First-principles data

rev-vdW-DF2 gives Al(CH₃)₂ at Al-terminated TiAl(110) (γ phase) precovered by 7.3 I per nm² (1.37 nm² cell) (remark: this method missed its lab check on clean surfaces; the surface itself rearranges; the layer rearranges into a lower form than its reference; an adsorbed state may be short-lived; the layer has a lower arrangement that the search missed; the search may have missed a lower arrangement of the layer; may include a further rebuilding of the surface) a formation energy with Al(s), CH₄(g) and H₂(g) as reference states of 0.79 eV.

hybrid DFT (HSE06) predicts that a Si vacancy near the interface of SiO2 on relaxed Si0.25Ge0.75(001) (0.2 Å into the amorphous SiO2 from interface 1, at a site bonded to 2 O + 2 Si, Fermi level at the VBM of Si0.25Ge0.75, against Si) (remark: one site in one model; not checked against measurements) has a formation energy (q = 0) of 1.77 eV.

HISS predicts that interstitial O near the a-HfO₂/a-In₂O₃ interface (5.0 Å into the amorphous In2O3 from interface 2, bonded to 2 In + 1 O at charge +2, bonded to 3 In at charge -2, Fermi level at the VBM of amorphous In2O3, against O2 molecules) (remark: one site in one model; includes a wider rearrangement of the stack; not converged with the cell's size; not checked against measurements) has a formation energy (q = -1) of 3.28 eV and a formation energy (q = -2) of 5.20 eV.

DFT (r2SCAN) gives a Ga vacancy near the interface of Al2SiO5 on GaN(0001) (6.1 Å into the GaN from interface 1, the Ga face, (0001), of GaN against Al2SiO5, at a site bonded to 4 N, Fermi level at the VBM of GaN, against α-Ga) (remark: one site in one model; a broken-symmetry spin state; not checked against measurements) a formation energy (q = +1) of 7.34 eV.

DD-PBE0 gives an H at an O vacancy site in amorphous In Sb oxide with In and Sb in the atomic ratio 5:1 (mean over sites, Fermi level at the conduction band minimum, against ½O2 and ½H2) (remark: a learned potential made the glass; not checked against measurements) a defect formation energy, q = +1 of 2.94 eV.

HISS gives Ti on Si's site near the interface of SiO2 on the polar faces of 4H-SiC (1.3 Å into the 4H-SiC from interface 2, the C face, (000-1), of 4H-SiC against SiO2, at a site bonded to 4 C, Fermi level at the VBM of 4H-SiC, against hcp Ti and Si) (remark: one site in one model; includes a wider rearrangement of the stack; not converged with the cell's size; its depth differs with its charge; a hybrid's energy for a metal is a doubtful reference; not checked against measurements) a formation energy (q = -3) of 11.70 eV.

hybrid DFT (HSE06) predicts that H interstitial near the interface of SiO₂ and Si₀.₇₅Ge₀.₂₅(110) strained to Si (1.3 Å into the amorphous SiO2 from interface 1, bonded to 1 O at charge +1, bonded to 1 Si at charge -1, Fermi level at the VBM of Si0.75Ge0.25, against H2 molecules) (remark: one site in one model; not checked against measurements) has a formation energy (q = +1) of 0.64 eV.

HISS predicts that interstitial In near the amorphous-SiO₂-on-amorphous-InGaZnO₄ interface (model 2) (2.3 Å into the amorphous InGaZnO4 from interface 1, bonded to 4 O at charge +3, Fermi level at the VBM of amorphous InGaZnO4, against tetragonal In) (remark: one site in one model; includes a wider rearrangement of the stack; the defect moves or rebonds away from this site; not converged with the cell's size; an unsure charge correction; a hybrid's energy for a metal is a doubtful reference; not checked against measurements) has a formation energy (q = +3) of -8.70 eV.

optB88-vdW//rev-vdW-DF2 predicts that Zr(CH3CH(CH2)CH3)Br3 adsorbed on Al-terminated D023-ZrAl3(110) (remark: the same calculation in rev-vdW-DF2 missed its lab check) has a formation energy (reference phases: Zr(s), HBr(g), CH₄(g), H₂(g)) of -4.37 eV.

r²SCAN+rVV10//rev-vdW-DF2 predicts that adsorbed CH₂CH₂OH on Rh(111) with preadsorbed F at 9.9 atoms/nm² (1.01 nm² cell) (remark: the same calculation in rev-vdW-DF2 missed its lab check on clean surfaces; the slab's lower magnetic state isn't used) has an energy of formation from CH₄(g), H₂O(g) and H₂(g) of 0.86 eV and a change in adsorption energy relative to the clean surface (positive = weaker binding) of -0.52 eV.

DD-PBE0 gives interstitial molecular O₂ in amorphous gallium zinc oxide (Ga:Zn = 5:1) (at a site beside a void where it rests at charge 0 as a triplet O2 molecule, with O bonded to no metal, and O bonded to no metal, Fermi level at the conduction band minimum, against O2 gas) (remark: a learned potential made the glass; not checked against measurements, and a related check on crystals missed; without dispersion; one site in one model) a defect formation energy, q = 0 of 1.18 eV, a defect formation energy, q = -1 of -0.58 eV and a defect formation energy, q = -2 of -1.97 eV.

hybrid DFT (HSE06) predicts that H interstitial in amorphous In-Sn-O (In:Sn = 1:1) (mean over 7 sites with 1 In + 1 Sn around the site, Fermi level at the conduction band minimum, against ½H2) (remark: a learned potential made the glass; not checked against measurements) has a formation energy E_form at net charge -1, using only hydride-type structures at net charge -1 of 1.76 eV.

RPBE//rev-vdW-DF2 gives SiH2I adsorbed on Si-terminated CoSi2(111) precovered with 6.3 CH2CHCH2 per nm² (1.12 nm² cell) (remark: the same calculation in rev-vdW-DF2 missed its lab check on clean surfaces; the surface itself rearranges; the layer rearranges into a higher form than its reference, and a lower one may exist; the search may have missed a lower arrangement of the layer) an energy of formation from SiH₄(g), HI(g) and H₂(g) of 1.67 eV and a change in adsorption energy relative to the clean surface (positive = weaker binding) of 2.75 eV.

HISS predicts that interstitial O near the interface of Al2O3 on cation-terminated In0.5Ga0.5As(001) (5.8 Å into the amorphous Al2O3 from interface 1, the upper cation-terminated (001) face of In0.5Ga0.5As against Al2O3, bonded to 2 Al + 1 O at charge 0, bonded to 3 Al at charge -2, Fermi level at the VBM of In0.5Ga0.5As, against O2 molecules) (remark: one site in one model; not checked against measurements) has a formation energy (q = 0) of 1.14 eV.

DFT (r2SCAN) gives interstitial Li near the interface of amorphous HfO2 on amorphous In3GaZn2O8 (0.3 Å into the amorphous In3GaZn2O8 from interface 2, bonded to 4 O + 1 Zn at charge +1, Fermi level at the VBM of amorphous In3GaZn2O8, against bcc Li) (remark: one site in one model; not checked against measurements) a formation energy (q = +1) of -3.53 eV.

DFT (r2SCAN) gives hydrogen interstitial near the interface between orthorhombic Hf₀.₅Zr₀.₅O₂(100) and amorphous SiO₂ (1.8 Å into the amorphous SiO2 from interface 1, bonded to 1 O at charge +1, bonded to 1 Si at charge -1, Fermi level at the VBM of orthorhombic Hf0.5Zr0.5O2, against H2 molecules) (remark: one site in one model; not checked against measurements) a formation energy (q = +1) of -2.56 eV and a formation energy (q = -1) of 3.12 eV.

hybrid DFT (HSE06) gives interstitial O near the a-Al₂O₃/a-SiO₂ interface (0.7 Å into the amorphous SiO2 from interface 2, bonded to 1 Al + 1 Si at charge +1, bonded to 1 Al + 1 Si at charge -2, Fermi level at the VBM of amorphous Al2O3, against O2 molecules) (remark: one site in one model; not checked against measurements) a formation energy (q = 0) of 1.22 eV.

optB88-vdW//rev-vdW-DF2 predicts that Ir(cod)Cp adsorbed on Ir(211) precovered with 7.7 CO per nm² (1.82 nm² cell, cod: 1,5-cyclooctadiene) (remark: the same calculation in rev-vdW-DF2 missed its lab check on clean surfaces) has a formation energy (against Ir(cod)Cp(g)) of -1.82 eV.

RPBE//rev-vdW-DF2 gives PF adsorbed on Al/Ru-terminated RuAl(110) (remark: the same calculation in rev-vdW-DF2 missed its lab check) an energy of formation from HF(g), PH₃(g) and H₂(g) of -1.77 eV.

optB88-vdW//rev-vdW-DF2 predicts that CH₃CH₂CH₂C adsorbed on the (110) facet of tetragonal-phase MoSi₂ terminated by molybdenum and silicon (remark: the same calculation in rev-vdW-DF2 missed its lab check) has an energy of formation from CH₄(g) and H₂(g) of 1.89 eV.

DFT (r2SCAN) predicts that P on Si's site near the interface of SiO2 on Si(001) (model 3) (1.5 Å into the amorphous SiO2 from interface 2, at a site bonded to 4 O, Fermi level at the VBM of Si, against black P and Si) (remark: one site in one model; includes a wider rearrangement of the stack; not converged with the cell's size; not checked against measurements) has a formation energy (q = -1) of 5.54 eV.

HISS predicts that a Ge vacancy near the interface of GeO2 on Ge(001) (8.4 Å into the Ge from interface 2, at a site bonded to 4 Ge, Fermi level at the VBM of Ge, against Ge) (remark: one site in one model; not checked against measurements) has a formation energy (q = 0) of 3.86 eV and a formation energy (q = -4) of 6.45 eV.

HISS gives interstitial H near the a-La₂O₃/a-SiO₂ interface (3.1 Å into the amorphous La2O3 from interface 1, bonded to 1 La + 1 O at charge +1, bonded to 3 La at charge -1, Fermi level at the VBM of amorphous La2O3, against H2 molecules) (remark: one site in one model; the H stays a proton, with its electrons on the stack's own atoms; not checked against measurements) a formation energy (q = 0) of 0.98 eV.

r²SCAN+rVV10//rev-vdW-DF2 predicts that CCHCHCC(ads) on (Al,Ir)-terminated IrAl(110) with preadsorbed Al (15.6 nm⁻²) (1.02 nm² cell) (remark: the same calculation in rev-vdW-DF2 missed its lab check on clean surfaces; the surface itself rearranges) has an energy of formation from CH₄(g) and H₂(g) of 7.49 eV and a change in adsorption energy relative to the clean surface (positive = weaker binding) of -0.21 eV.